TlInBr2Cl (space group P1)
functional: HSE06
remark: doubtful: it includes the strain energy of another functional's geometry
ΔH_mix relative to TlInCl₃ (R3) and TlInBr₃ (R3): 2.504 meV per atom